Simulation summary

H-covered Ge(111), reaction GeH3SiH3(g) + H* → GeH3* + SiH4(g) (exchange with a surface group; the molecule's Ge atom gives one of its own H atoms to the leaving group, and takes the surface's) at a surface Ge atom, in-plane supercell area 1.25 nm²; r2SCAN+rVV10; length of the new Ge-Ge bond in the product: 2.42 Å; length of the new Ge-H bond in the product: 1.53 Å